Q: What does PBE0-D3(BJ) on r2SCAN+rVV10 geometries give for the reaction B-N + NH3 → B-NH2 + H-N of one molecule with one B-N bond in amorphous BN with sp² bonding (at one 1.46 Å bond picked as typical, with the attacked B bonded to 3 N, and the leaving N to 3 B at angles of 106° and 128° to the bond) (remark: barely checked against measurements; the glass is a bond-switching model; other bonds change too; probably about 0.2 eV too low, to judge by coupled cluster on molecules; the highest of 2 saddles)?
A: The barrier height ΔE‡ relative to the infinitely separated molecule and glass is 1.79 eV.

Task: estimate the r2SCAN ΔSCF on r2SCAN+rVV10 geometries result for a C atom (in C8H10ORu; bonded to O and Ru, and to 2 Ru of the surface) of reacted RuCpEt(CO)2 (split into C8H10ORu (on Ru) and CO (on Ru)) on bare Ru(0001) (coverage 0.99 per nm²) (remark: not checked against measurements; other products may be lower).
Answer: core-level C 1s binding-energy shift (relative to C bonded to O and Ru in gaseous RuCpEt(CO)2, after adding the adsorbate-free surface's work function) -2.05 eV, initial-state part of the C 1s shift (relative to C bonded to O and Ru in gaseous RuCpEt(CO)2, after adding the adsorbate-free surface's work function) 1.00 eV and final-state (screening) part of the C 1s shift (relative to C bonded to O and Ru in gaseous RuCpEt(CO)2, after adding the adsorbate-free surface's work function) -3.05 eV

Q: What does ωB97M-V//ωB97X-D3(BJ) give for gaseous Co(CO)3 (name: tricarbonylcobalt)?
A: The ionisation energy (vertical) is 7.68 eV.

Q: What does scalar-relativistic r2SCAN give for an isolated pair of neutral Hf and Re atoms (lowest electronic state found, relative to the separate atoms) (remark: not checked against measurements; lacks spin-orbit coupling, which matters here)?
A: The pair interaction energy at an interatomic distance of 1.8 Å is -0.407 eV and the pair interaction energy at an interatomic distance of 2 Å is -3.040 eV.

Task: estimate the a mean-field microkinetic model on RPBE//rev-vdW-DF2 (worse than guessing on published processes) result for Rh(211) surface under thermal ALD of Rh with [RhCl(PF3)2]2 and O2 supplied in turn (doses: 10 Pa for 2 s then 100 Pa for 10 s, with 5 s purges) (remark: this model missed its lab check; every site acts as a step edge in the model; saturation is unsure, as dense layers rebuild the surface; the window has gaps; near this end, growth may be false, as it's under a layer whose volatility is assumed).
Answer: T_low of the atomic layer deposition window, scanned from 50 to 400 °C 50 °C

Task: estimate the PBEsol on HSE06 geometries result for a vacancy of C next to a vacancy of Si in 4H-SiC (space group P63mc) (4H polytype, charge 0, spin 1, on the hexagonal site of Si and the quasi-cubic site of C, about Cs symmetry, nucleus: Si with 4 C at 1.83 to 1.91 Å, 1.83 Å from the atom with the most spin, mean of 2 alike, the 2nd highest in isotropic coupling's size of 3 such) (remark: the ground state is unsure; the isotropic part lacks core polarization).
Answer: Si-29 contact hyperfine constant 9.23 MHz and b(²⁹Si) (A∥ = a + 2b) 0.03 MHz

Task: estimate the r2SCAN+rVV10 result for Be-Sn co-doped wurtzite AlN with 8.33% Be and 8.33% Sn on the cation sites (stress-free, one quasi-random Al40Be4Sn4N48 cell) (remark: this method missed its lab check).
Answer: piezoelectric coupling coefficient k_t^2 7.3 %

Task: estimate the TASK on r2SCAN geometries result for heavily doped Si (Fd-3m) with Sb substituting for 1.56% of the host atoms (7.7×10²⁰ cm⁻³) (periodic array of neutral dopants, at the undoped r2SCAN lattice, no spin-orbit coupling) (remark: the same calculation in HSE06 missed its lab check).
Answer: calculated E_g(charged) − E_g(neutral) for the undoped host with as many extra electrons in jellium -0.018 eV, electron effective mass from the plasma frequency (undoped host in jellium, same n) 0.348 mₑ and bare free-carrier plasmon energy of the impurity-free host with the same number of added electrons in jellium 1.75 eV

Task: estimate the BEEF-vdW on rev-vdW-DF2 geometries result for an ordered monolayer of the phosphonic acid C6H7O3P (R-PO(OH)2 → RPO3* + H2, R = phenyl) on bare W(110) (4.04 molecules per nm², 2 per cell) (remark: not checked against measurements).
Answer: reaction energy per molecule relative to the uncoated surface and gas-phase molecules (negative = favorable) -3.34 eV and surface work function prior to functionalisation 5.07 eV

Task: estimate the one-shot HSE06 on r2SCAN+rVV10 orbitals and geometries result for an unsupported 4-cation-layer ZrO2 (001) slab cleaved from the tetragonal P42/nmc phase (indexed on a 3.6 × 3.6 × 5.2 Å cell, bare) (remark: not checked against measurements).
Answer: surface energy (mean of both faces) 1.25 J m⁻², energy with respect to the bulk monoclinic (P21/c) phase 602.2 meV per cation and energy of the parent bulk crystal relative to the bulk monoclinic (P21/c) phase 96.6 meV per cation

Q: What does ωB97M-V//ωB97X-D3(BJ) give for gaseous NbO(OH)3 (name: trihydroxooxoniobium) (remark: not checked against measurements)?
A: The ionisation energy (vertical) is 11.80 eV, the adiabatic ionisation energy is 10.30 eV, the AEA is 0.23 eV and the vertical electron detachment energy of the anion is 1.40 eV.

Task: estimate the r2SCAN+rVV10 result for the band of the antisymmetric B-Cl stretch of Cl bonded to B (one mode per cell) at the reacting site after the step BCl3(g) → BCl2* + Cl* (at the two atoms of one dimer (bare Si and bare Si)) on otherwise H-covered Si(001)-2×1 (2.4 nm² cell) (remark: not checked against measurements; this method's intensities are noisy on Si and Ge, and weak ones by twofold or more; the product may have lower forms).
Answer: infrared band strength per cell for out-of-plane polarisation 29 km/mol

Task: estimate the HSE06-D3(BJ)//r2SCAN+rVV10 result for Mo(CO)6 adsorbed on a full inhibitor layer of (dimethylamino)trimethylsilane (bound by SiMe3(NMe2) + H* → SiC3H9* + C2H7N; 2.7 per nm²) on amorphous Al2O3 with 7.2×10¹⁴ OH/cm² (1.11 nm² cell) (remark: not checked against measurements; one patch of a glass that a learned potential made; the slab has a lower form).
Answer: molecular adsorption energy, E(surface + molecule) − E(surface) − E(molecule) -0.71 eV

Task: estimate the LAK + Boltzmann transport with a constant mean free path result for La2C3 (space group I-43d) (r2SCAN structure) (remark: the same calculation in r2SCAN missed its lab check).
Answer: 1/(e·abs(mean R_H)) at 295 K 7.67 ×10²² cm⁻³ and μ_H/λ at 295 K (mean free path λ in nm) 0.159 cm² V⁻¹ s⁻¹

Task: estimate the ωB97X-D3(BJ) result for an intermediate of the gas-phase ligand exchange MoHCp(CO)3 + AlH3 → MoH2(CO)3 + AlH2Cp (singlet, with both the old and the new bonds).
Answer: entropy change from the isolated reactants at 298 K and 1 bar -147.5 J/(mol K), d(Mo–Al) of the additional bond between the reactants 2.57 Å, Mayer bond order for the additional inter-reactant Mo-Al bond 0.51, d(Mo–H) of the additional bond between the reactants 1.89 Å, Mayer bond order for the additional inter-reactant Mo-H bond 0.40 and sum of Hirshfeld atomic charges Σq over the fragment from reactant 1 0.01 e

Task: estimate the transition-state theory on HSE06-D3(BJ)//r2SCAN+rVV10 with a CCSD(T) cluster correction result for the etch step (*O)3Si(OCH3) + HCl(g) → (*O)2SiCl(OCH3) + *OH (HCl breaking the Si-O back bond) on hydroxylated (101) face of α-cristobalite (SiO2) bearing 4.9 Q³ silanols per nm² (1.63 nm² cell) (remark: r2SCAN+rVV10 missed its lab check on barriers).
Answer: decadic logarithm of the barrier-crossing frequency per vacant site in s⁻¹ from the gas at 1 Torr and 25 °C -22.5, decadic logarithm of the barrier-crossing frequency per vacant site in s⁻¹ from the gas at 1 Torr and 250 °C -11.9, decadic logarithm of the barrier-crossing frequency per vacant site in s⁻¹ from the gas at 1 Torr and 600 °C -6.1, log10 k (k in s⁻¹, reaction from the adsorbed state, 25 °C) -17.8, log10 k (k in s⁻¹, reaction from the adsorbed state, 250 °C) -4.8 and log10 k (k in s⁻¹, reaction from the adsorbed state, 600 °C) 2.2

Q: What does r²SCAN give for an In atom (with a share of the trapped electrons; neighbours O at 2.07, 2.12 and 2.23 Å; nearest metal Ga at 2.67 Å; 1.41 Å from the defect) at an O vacancy (charge 0; the missing O was bonded to 1 In, 1 Ga and 1 Zn; nearest metals In at 1.4 Å, Ga at 1.4 Å, Zn at 2.6 Å, Zn at 3.4 Å and Zn at 3.5 Å) in reduced-density amorphous InGaZnO4 (ρ = 5.24 g cm⁻³) (remark: such values missed their lab check, which had only other elements; a learned potential made the glass)?
A: The QCC C_Q for In-115 is 387 MHz and the EFG tensor asymmetry is 0.84.

Q: What does DFT-LDA give for rock-salt GaN co-doped with 12.5 at.% Ca and 12.5 at.% Hf (cation basis) (stress-free, one quasi-random Ga36Ca6Hf6N48 cell) (remark: not checked against measurements)?
A: The a-axis lattice constant is 4.405 Å.

Q: What does PBEsol (partly with r2SCAN force constants) + T-matrix and Boltzmann transport give for B on Ge's site in diamond-cubic Ge (space group Fd-3m) (charge -1, no free-carrier scattering) (remark: the same calculation in r2SCAN missed its lab check on dopants that give free carriers; from a small supercell, whose images affect the defect strongly; the host's gap nearly or wholly closes in this functional)?
A: The number density of defects degrading the 300 K lattice thermal conductivity by 10% is 4e+19 cm⁻³ and the number density of defects degrading the 300 K lattice thermal conductivity by 50% is 7.7e+20 cm⁻³.

Task: estimate the r²SCAN result for Zr vacancy in Al3Zr (space group I4/mmm) (D023 structure) (remark: not checked against measurements).
Answer: saddle-point volume minus initial-state volume for a basal-plane jump 2.6 Å³, Vineyard attempt frequency in the basal plane 330 THz and absolute value of the imaginary vibrational frequency at the transition state for diffusion within the basal plane 2.8 THz

Task: estimate the r2SCAN+rVV10//rev-vdW-DF2 result for SiClF(ads) on NbSi2(10-12) with Si termination (remark: the same calculation in rev-vdW-DF2 missed its lab check).
Answer: formation energy referenced to gas-phase HF, SiH4, HCl and H2 -2.61 eV

Q: What does PBEsol on r2SCAN geometries give for substitutional W on the Ta site in amorphous Cu50Ta50 (mean over sites) (remark: not checked against measurements; a learned potential made the glass; some hops don't start from their lowest state; only 2 sites gave a value; sites were chosen for an easy hop of the host's atom)?
A: The vacancy binding energy, E_b, with a neighbouring Ta vacancy (positive if attractive) is -0.37 eV and the jump barrier into an adjacent tantalum vacancy is 0.72 eV.

Q: What does GGA-PBEsol give for the band of the Mo-Si stretch of Si bonded to two Ge, Mo and Si (mixed with the motion of the slab's own bonds; one mode per cell) at the reacting site after the step Si-H* + MoO2Cl2 → Si-MoO2Cl* + HCl on Si0.5Ge0.5(100)-(2×1) at 1 ML H coverage (one H on each dimer atom) (1.2 nm² cell) (remark: not checked against measurements; one random arrangement of the alloy; the product may have lower forms; less sure, as it couples to atoms that were held)?
A: The infrared band strength per cell for out-of-plane polarisation is 0.6 km/mol.

Task: estimate the r²SCAN result for w-Al0.75Sc0.25N:Ga with Ga at 8.33% of cation sites ((0001) film at +2% biaxial strain, one quasi-random Al32Sc12Ga4N48 cell, single domain) (remark: the same calculation in r2SCAN+rVV10 missed its lab check).
Answer: effective piezoelectric coefficient d33,f of a clamped film along the film normal 12.59 pm/V